According to r²SCAN, ZrNiZn4 [Pmma] has a Drude plasma energy ħΩ_p of 3.70 eV, a root mean square (RMS) electron velocity on the Fermi surface of 4.15 ×10⁵ m/s, a ρ·λ of 16.0 ×10⁻¹⁶ Ω m², a smallest principal plasma frequency of 2.96 eV, a largest principal plasma frequency of 4.42 eV and a ρλ product along the best axis of 11.8 ×10⁻¹⁶ Ω m².

At the r²SCAN level, orthorhombic Zn6Mg6Sr [Immm] shows a Drude plasma energy ħΩ_p of 5.20 eV, a root mean square (RMS) electron velocity on the Fermi surface of 7.68 ×10⁵ m/s, a ρ·λ of 15.0 ×10⁻¹⁶ Ω m², a smallest principal plasma frequency of 4.79 eV, a largest principal plasma frequency of 5.91 eV and a ρλ product along the best axis of 12.7 ×10⁻¹⁶ Ω m².

At the r²SCAN level, rhombohedral In3Pd3Mg [R-3m] shows a Drude plasma energy ħΩ_p of 7.08 eV, a root mean square (RMS) electron velocity on the Fermi surface of 9.79 ×10⁵ m/s, a ρ·λ of 9.95 ×10⁻¹⁶ Ω m², a smallest principal plasma frequency of 6.99 eV, a largest principal plasma frequency of 7.25 eV and a ρλ product along the best axis of 9.39 ×10⁻¹⁶ Ω m².

At the r2SCAN+rVV10 level, monoclinic MnGeSe3 [P2_1/m] shows a Drude plasma energy ħΩ_p of 2.13 eV, a root mean square (RMS) electron velocity on the Fermi surface of 3.03 ×10⁵ m/s, a ρ·λ of 36.5 ×10⁻¹⁶ Ω m², a smallest principal plasma frequency of 1.63 eV, a largest principal plasma frequency of 2.42 eV and a ρλ product along the best axis of 30.4 ×10⁻¹⁶ Ω m².

According to r²SCAN, tetragonal TlPd6Ti [P4/mmm] has a Drude plasma energy ħΩ_p of 3.34 eV, a root mean square (RMS) electron velocity on the Fermi surface of 4.71 ×10⁵ m/s, a ρ·λ of 24.8 ×10⁻¹⁶ Ω m², a smallest principal plasma frequency of 2.67 eV, a largest principal plasma frequency of 3.62 eV and a ρλ product along the best axis of 21.5 ×10⁻¹⁶ Ω m².

According to r²SCAN, SrCu2AlSe4 [I-42m] has a Drude plasma energy ħΩ_p of 1.93 eV, a root mean square (RMS) electron velocity on the Fermi surface of 2.55 ×10⁵ m/s, a ρ·λ of 38.0 ×10⁻¹⁶ Ω m², a smallest principal plasma frequency of 1.59 eV, a largest principal plasma frequency of 2.08 eV and a ρλ product along the best axis of 33.0 ×10⁻¹⁶ Ω m².

According to r²SCAN, YZr2Fe9 [R-3m] has a Drude plasma energy ħΩ_p of 2.93 eV, a root mean square (RMS) electron velocity on the Fermi surface of 3.12 ×10⁵ m/s, a ρ·λ of 19.6 ×10⁻¹⁶ Ω m², a smallest principal plasma frequency of 2.31 eV, a largest principal plasma frequency of 3.19 eV and a ρλ product along the best axis of 16.5 ×10⁻¹⁶ Ω m².

At the r²SCAN level, monoclinic Ga2AuAg2 [C2/c] shows a Drude plasma energy ħΩ_p of 5.62 eV, a root mean square (RMS) electron velocity on the Fermi surface of 9.22 ×10⁵ m/s, a ρ·λ of 15.2 ×10⁻¹⁶ Ω m², a smallest principal plasma frequency of 4.71 eV, a largest principal plasma frequency of 6.68 eV and a ρλ product along the best axis of 11.3 ×10⁻¹⁶ Ω m².